crystal; symmetry; theory; result
K3MnF6; P2_1/c, No. 14; r²SCAN+U; magnetic moment 0.40 μB per atom
Sc4Ni3Ga16; P4/mmm; r2SCAN; mean atomic volume 16.0 Å³/atom